[DFT-PBEsol] Mg₂Rh intermetallic (I4/mmm, no. 139): enthalpy of formation = -0.4 eV atom⁻¹
[r2SCAN+rVV10] cesium beryllium hydride Cs₃BeH₅ (I4/mcm, no. 140): enthalpy of formation = -0.4 eV atom⁻¹
[DFT (r2SCAN)] AgNbS2 (P63/mmc): enthalpy of formation = -0.9 eV atom⁻¹
[r2SCAN+rVV10] CsNaBe2Cl6 (P1): enthalpy of formation = -2.0 eV atom⁻¹
[DFT (r2SCAN)] Na₇Ag intermetallic (Fm3̄m, no. 225): enthalpy of formation = 0.1 eV atom⁻¹
[DFT (r2SCAN)] Y3ZnC (Cmcm): enthalpy of formation = -0.4 eV atom⁻¹
[DFT (r2SCAN)] GeNbS₄ (Amm2, no. 38): enthalpy of formation = -0.8 eV atom⁻¹
[DFT (r2SCAN)] Ca₂InS₂Br₃ (C2/m, no. 12): enthalpy of formation = -1.8 eV atom⁻¹
[DFT (r2SCAN)] cadmium thallium phosphide Cd₄TlP₃ (P4/mmm, no. 123): enthalpy of formation = 0.0 eV atom⁻¹
[DFT (r2SCAN)] Hf₂Zr₂CN₃ (R3̄m, no. 166): enthalpy of formation = -1.7 eV atom⁻¹
[DFT (r2SCAN)] barium yttrium zinc selenide BaY₃Zn₄Se₂ (R3̄m, no. 166): enthalpy of formation = -1.1 eV atom⁻¹
[hybrid DFT (HSE06)] magnesium tantalum oxide MgTa₂O₆ (P4₂/mnm, no. 136): enthalpy of formation = -3.0 eV atom⁻¹
[DFT (r2SCAN)] thallium selenide Tl₂Se (R3̄m, no. 166): enthalpy of formation = -0.4 eV atom⁻¹ [experiment: Tl2Se (phase not stated): formation enthalpy -94.1 kJ/mol (298.15 K)]
[HSE06+D3] Ba₄SbTe₂F₇ (R3m, no. 160): enthalpy of formation = -3.2 eV atom⁻¹
[r2SCAN+rVV10] Y₂C₂BrF (C2/m, no. 12): enthalpy of formation = -1.8 eV atom⁻¹
[r2SCAN+rVV10] Ac₂NiPo₆ (Amm2, no. 38): enthalpy of formation = -0.9 eV atom⁻¹
[DFT (r2SCAN)] Y2H5 (P4/mmm): enthalpy of formation = -0.7 eV atom⁻¹
[DFT (r2SCAN)] potassium platinum boride KPt₂B₂ (Cmcm, no. 63): enthalpy of formation = -0.4 eV atom⁻¹
[r2SCAN+rVV10] CeNBr (P4/nmm, no. 129): enthalpy of formation = -2.0 eV atom⁻¹
[DFT (r2SCAN)] magnesium cadmium tin phosphide MgCdSn₂P₄ (Pc, no. 7): enthalpy of formation = -0.3 eV atom⁻¹
[DFT (r2SCAN)] NbAs (I41md): enthalpy of formation = -0.8 eV atom⁻¹
[DFT (r2SCAN)] sodium sulfide Na₂S (R3m, no. 160): enthalpy of formation = -1.2 eV atom⁻¹ [experiment: Na2S (cubic, Fm-3m): formation enthalpy -366.1 kJ/mol (298 K)]
[DFT (r2SCAN)] sodium magnesium tin sulfide Na₂MgSnS₄ (P2/m, no. 10): enthalpy of formation = -1.2 eV atom⁻¹
[r2SCAN+rVV10] Sn5Sb4Te3 (P3m1): enthalpy of formation = -0.1 eV atom⁻¹